Simulation summary

Sn₇GaV₁₄Nb₁₀H₂(100) (Cmmm)
functional: DFT-PBEsol
γ_surf: 2.2 J/m2